Computed values

KNaThCl6 [Cm] | HSE06 (remark: doubtful) | electron effective mass m*: 0.98 m₀